Calculated properties

Crystal & Symmetry & Functional & N$_{v}$*K* for holes (HSE06) & Minimum effective mass of holes over all directions at the HSE06 level [m0] & Smallest HSE06 direct gap between the top two valence bands near the band edge [eV] & Assured HSE06 complexity factor for holes & Assured hole DOS mass m$_{dh}$ calculated with the HSE06 hybrid functional [m0] \\
\hline
SrCdPF & P4/nmm, #129 & hybrid DFT (HSE06) & 5.7 & 0.47 & 0.04 & 5.0 & 1.95 \\